{"compound": "InGaZnO4 in the amorphous phase", "system": "Ga atom (bonded to 5 O; 3.82 Å from the defect) at an O vacancy (charge +2; the missing O was bonded to 2 In, 1 Ga and 1 Zn; nearest metals Ga at 2.2 Å, Zn at 2.4 Å, In at 2.4 Å, In at 3.0 Å and Zn at 3.4 Å)", "method": "LAK on r2SCAN geometries", "remark": "such values missed their lab check; a learned potential made the glass", "quadrupole coupling C_Q of ⁷¹Ga [MHz]": 16.1}
{"compound": "amorphous In-Ga-Zn oxide (In:Ga:Zn = 1:2:1)", "system": "Ga atom (bonded to 4 O; 3.90 Å from the defect) at an O vacancy (charge +2; the missing O was bonded to 2 Ga and 1 Zn; nearest metals Zn at 2.2 Å, Ga at 2.3 Å, Ga at 2.6 Å, Zn at 3.3 Å and Zn at 3.5 Å)", "method": "LAK on r2SCAN geometries", "remark": "such values missed their lab check; a learned potential made the glass; the sign means little, as η is near 1", "quadrupole coupling C_Q of ⁷¹Ga [MHz]": -13.5}
{"compound": "amorphous In-Ga-Zn oxide (In:Ga:Zn = 1:3:2)", "system": "Ga atom (bonded to 4 O at 1.82 to 1.88 Å), defect-free, quenched sample 5", "method": "HSE06 on r2SCAN geometries", "remark": "such values missed their lab check; a learned potential made the glass", "quadrupole coupling C_Q of ⁷¹Ga [MHz]": 7.7}
{"compound": "amorphous Ga-Zn oxide (Ga:Zn = 2:1)", "system": "Ga atom (bonded to 4 O and 1 H; to 5 O without the defect; 1.79 Å from the defect) at an O vacancy holding one H (charge +1; as H on metal; the missing O was bonded to 3 Ga; nearest metals Ga at 1.8 Å, Ga at 2.0 Å, Ga at 2.3 Å, Zn at 3.2 Å and Ga at 3.3 Å)", "method": "HSE06 on r2SCAN geometries", "remark": "such values missed their lab check; a learned potential made the glass", "quadrupole coupling C_Q of ⁷¹Ga [MHz]": 19.0}
{"compound": "amorphous In-Ga-Zn oxide (In:Ga:Zn = 1:4:1)", "system": "Ga atom (bonded to 4 O; 2.81 Å from the defect) at an O vacancy holding two H (charge +2; as one H on metal and a hydroxyl; the missing O was bonded to 3 Ga; nearest metals Ga at 1.8 Å, Ga at 2.4 Å, Ga at 2.8 Å, Ga at 2.9 Å and Ga at 3.1 Å)", "method": "LAK on r2SCAN geometries", "remark": "such values missed their lab check; a learned potential made the glass", "quadrupole coupling C_Q of ⁷¹Ga [MHz]": 19.0}
{"compound": "amorphous Ga2O3", "system": "Ga atom (neighbours O at 1.83, 1.86, 1.88 and 1.95 Å; nearest metal Ga at 3.00 Å; 1.92 Å from the defect) at an O vacancy (charge +2; the missing O was bonded to 4 Ga; nearest metals Ga at 1.9 Å, Ga at 2.1 Å, Ga at 2.4 Å, Ga at 2.6 Å and Ga at 3.1 Å)", "method": "r2SCAN", "remark": "such values missed their lab check; a learned potential made the glass", "quadrupole coupling C_Q of ⁷¹Ga [MHz]": -25.0, "field-gradient asymmetry η": 0.67}
{"compound": "a-GaZnO (Ga:Zn = 1:5)", "system": "Ga atom (bonded to 4 O; 3.92 Å from the defect) at an O vacancy holding two H (charge +2; as one H on metal and a hydroxyl; the missing O was bonded to 2 Ga and 1 Zn; nearest metals Ga at 1.4 Å, Zn at 1.9 Å, Ga at 2.3 Å, Zn at 3.6 Å and Zn at 3.6 Å)", "method": "LAK on r2SCAN geometries", "remark": "such values missed their lab check; a learned potential made the glass; includes a lasting rearrangement of the glass; the sign means little, as η is near 1", "quadrupole coupling C_Q of ⁷¹Ga [MHz]": 11.9}
{"compound": "a-InGaO (In:Ga = 1:1)", "system": "Ga atom (bonded to 5 O; 2.79 Å from the defect) at interstitial H (charge -1; as a hydroxyl; nearest metals Ga at 2.5 Å, In at 2.6 Å, Ga at 2.8 Å, In at 3.2 Å and In at 3.3 Å)", "method": "r2SCAN", "remark": "such values missed their lab check; a learned potential made the glass; metals trap two of the electrons, and in HSE06 such forms are almost never as stable as charge +1", "quadrupole coupling C_Q of ⁷¹Ga [MHz]": 17.4, "field-gradient asymmetry η": 0.82}
{"compound": "amorphous In-Ga oxide (In:Ga = 1:2)", "system": "Ga atom (bonded to 4 O; 2.19 Å from the defect) at an O vacancy (charge +2; the missing O was bonded to 1 In and 2 Ga; nearest metals Ga at 1.8 Å, Ga at 2.2 Å, In at 2.7 Å, Ga at 3.5 Å and Ga at 3.5 Å)", "method": "r2SCAN", "remark": "such values missed their lab check; a learned potential made the glass; includes a lasting rearrangement of the glass", "quadrupole coupling C_Q of ⁷¹Ga [MHz]": 22.1, "field-gradient asymmetry η": 0.32}
{"compound": "amorphous In-Ga-Zn-O (In:Ga:Zn = 2:2:1)", "system": "Ga atom (bonded to 5 O; to 4 O without the defect; 2.66 Å from the defect) at interstitial H (charge -1; as a hydroxyl; nearest metals Zn at 2.3 Å, Zn at 2.4 Å, Ga at 2.7 Å, Zn at 2.7 Å and Ga at 2.7 Å)", "method": "r2SCAN", "remark": "such values missed their lab check; a learned potential made the glass; the structure isn't a minimum in HSE06; metals trap two of the electrons, and in HSE06 such forms are almost never as stable as charge +1", "quadrupole coupling C_Q of ⁷¹Ga [MHz]": -10.8, "field-gradient asymmetry η": 0.45}
{"compound": "amorphous In-Ga-Zn-O (In:Ga:Zn = 4:1:1)", "system": "Ga atom (bonded to 5 O; 3.41 Å from the defect) at an O vacancy holding one H (charge -1; as H on metal; the missing O was bonded to 2 In and 2 Ga; nearest metals Ga at 1.8 Å, Ga at 2.2 Å, In at 2.3 Å, In at 2.3 Å and Ga at 3.4 Å)", "method": "r2SCAN", "remark": "such values missed their lab check; a learned potential made the glass; the structure isn't a minimum in HSE06; it may ionize in a larger cell; metals trap two of the electrons, and in HSE06 such forms are almost never as stable as charge +1", "quadrupole coupling C_Q of ⁷¹Ga [MHz]": 14.5, "field-gradient asymmetry η": 0.46}
{"compound": "amorphous In-Ga-Zn-O (In:Ga:Zn = 1:3:6)", "system": "Ga atom (bonded to 4 O; 3.05 Å from the defect) at interstitial H (charge -1; as H on metal; nearest metals Zn at 1.7 Å, Zn at 1.7 Å, Ga at 2.6 Å, Zn at 2.7 Å and Ga at 3.0 Å)", "method": "HSE06 on r2SCAN geometries", "remark": "such values missed their lab check; a learned potential made the glass; usually not the lowest form at this charge", "quadrupole coupling C_Q of ⁷¹Ga [MHz]": -23.6}